Simulation summary

* gas-phase ion-pair formation e⁻ + GaMe(nBu) → GaMe⁺ + nBu⁻ + e⁻: PBE0-D3(BJ)//ωB97X-D3(BJ) (remark: not checked against measurements) thermochemical onset at 0 K 9.15 eV
* gas-phase electron-impact dissociative ionization OsO3 + e⁻ → O⁺ + OsO2 + 2e⁻: B2GP-PLYP-D3(BJ)//ωB97X-D3(BJ) (remark: not checked against measurements) thermochemical onset at 0 K 20.05 eV
* gas-phase ion-pair formation e⁻ + GeMe3Br → GeMe3⁺ + Br⁻ + e⁻: B2GP-PLYP-D3(BJ)//ωB97X-D3(BJ) (remark: not checked against measurements) thermochemical onset at 0 K 6.91 eV
* the gas-phase dissociative electron attachment e⁻ + InMe2F → InMe2 + F⁻: PBE0-D3(BJ)//ωB97X-D3(BJ) (remark: not checked against measurements) thermochemical onset at 0 K 1.84 eV
* reaction SiH2(OH)(g) + e⁻ → SiH(OH)⁺(g) + H(g) + 2e⁻: ωB97M-V//ωB97X-D3(BJ) (remark: not checked against measurements) thermochemical onset at 0 K 10.93 eV
* dissociative electron attachment to gas-phase Zr(O)H2 yielding ZrH2⁻ + O: ωB97M-V//ωB97X-D3(BJ) (remark: not checked against measurements) thermochemical onset at 0 K 7.15 eV
* electron-induced ion-pair dissociation of gaseous CoBr(CO)2 into CO⁺ and CoBr(CO)⁻: ωB97M-V//ωB97X-D3(BJ) (remark: not checked against measurements; unsure, as CCSD(T) disagrees; spin-contaminated) thermochemical onset at 0 K 13.40 eV
* BiBr(g) + e⁻ → Bi⁻(g) + Br(g): ωB97M-V//ωB97X-D3(BJ) (remark: not checked against measurements) thermochemical onset at 0 K 1.46 eV
* gas-phase electron-impact dissociative ionization TeOBr + e⁻ → O⁺ + TeBr + 2e⁻: CCSD(T)//ωB97X-D3(BJ) (remark: not checked against measurements) thermochemical onset at 0 K 17.05 eV
* gas-phase dissociative electron attachment e⁻ + ZnEt(OtBu) → Zn(OtBu)⁻ + C2H5: B2GP-PLYP-D3(BJ)//ωB97X-D3(BJ) (remark: not checked against measurements) thermochemical onset at 0 K 1.27 eV
* NH2⁻ + W(NH2) fragmentation channel in DEA to gaseous W(NH2)2: PBE0-D3(BJ)//ωB97X-D3(BJ) (remark: not checked against measurements; a ground state's spin is unsure) thermochemical onset at 0 K 3.59 eV
* the gas-phase ion-pair formation e⁻ + SbCl2(SMe) → SbCl2⁺ + SMe⁻ + e⁻: B2GP-PLYP-D3(BJ)//ωB97X-D3(BJ) (remark: not checked against measurements) thermochemical onset at 0 K 9.09 eV
* gas-phase DEA reaction CH3CHF2 + e⁻ → CH3CF2 + H⁻, parent molecule: 1,1-difluoroethane: B2GP-PLYP-D3(BJ)//ωB97X-D3(BJ) (remark: not checked against measurements) thermochemical onset at 0 K 3.67 eV
* gas-phase electron-impact dissociative ionization RuI(CO) + e⁻ → I⁺ + Ru(CO) + 2e⁻: ωB97M-V//ωB97X-D3(BJ) (remark: not checked against measurements; includes a large, rough spin-orbit shift; a ground state's spin is unsure) thermochemical onset at 0 K 12.71 eV
* gas-phase dissociative electron attachment e⁻ + BMe3(OH2) → BMe2(OH2) + CH3⁻: ωB97M-V//ωB97X-D3(BJ) (remark: not checked against measurements) thermochemical onset at 0 K 4.30 eV
* gas-phase dissociative electron attachment e⁻ + ZnEt2(AsH3) → ZnEt(AsH3)⁻ (as loosely held pieces) + C2H5: B2GP-PLYP-D3(BJ)//ωB97X-D3(BJ) (remark: not checked against measurements) thermochemical onset at 0 K 1.98 eV